{"formula": "S-adsorbed Al(111) (θ = 14.5 S/nm², initially adsorbate-free surface)", "case": "reaction S(g) → S(surface), A = 0.83 nm² per surface cell", "xc": "RPBE//r2SCAN+rVV10", "remark": "r2SCAN+rVV10 missed its lab check; a rebuilt layer, which a real surface needn't reach", "mean reaction energy (from zero up to this coverage) [eV]": -4.43}